Simulation summary

AuRhO2 [R-3m] / GGA-PBEsol (remark: doubtful: two programs disagree under PBEsol) / index of refraction n for 193 nm light: 1.867
BaSrCo4P8 [P4/mmm], +3% biaxial strain in the (001) plane / GGA-PBEsol / V/N: 17.3 A^3/atom
RbKCu2F6 [I422], at 4 GPa / GGA-PBEsol / a: 5.617 Å / c-axis length: 7.943 Å / ρ_calc: 4.845 g/cc / mean nearest-neighbour distance: 2.148 Å / average nearest-neighbor distance at the 12-coordinate K site: 2.808 Å
Mn3NbFe2 [P4/mmm] / r²SCAN / heat of formation: 0.16 eV per atom